First-principles data

According to PBEsol, Tl2FeSnTe4 (space group I-42m) has a volume of 30.1 Å³ per atom.

At the rev-vdW-DF2 level, GaAlNBi (space group Pmn21) ((010) biaxial strain, ε = +1.2%) shows a volume of 20.2 Å³ per atom.